First-principles data

Formula; System; Functional; Spin polarization around the Fermi energy [%]; Maximum spin magnetic moment on a single atom [Bohr magnetons]
La5Mg6Sr; thin film exposing the (001) face, ~8 Å thick ({110} of the parent cubic lattice), outermost La replaced by Nd; r²SCAN; 49.57; 3.906